{"formula": "ZnHgBa4Cu2O8", "sg": "I4/mmm", "xc": "GGA-PBEsol", "formation energy [eV per atom]": -1.80}
{"formula": "PtVSe4", "case": "isolated sheet", "xc": "HSE", "calculated widest gap near the Fermi level [eV]": 1.087, "calculated gap between filled and empty levels [eV]": 1.087, "largest spin moment on one atom [μB]": 1.288}